Task: estimate the r2SCAN result for PdCu₄Cd₄In (space group R3m, rhombohedral).
Answer: redness a* less yellowness b* 10

Q: What does r2SCAN give for SnMoO₂ (space group C2/m, monoclinic)?
A: The redness a* less yellowness b* is 1.0.

Q: What does r2SCAN+rVV10 give for La8GeSb5 (space group I-4)?
A: The redness a* less yellowness b* is 6.0.

Q: What does r2SCAN give for ordered Mg₀.₈Cd₀.₂Zn₃Cu₃Ag (space group R-3m, rhombohedral)?
A: The redness a* less yellowness b* is 22.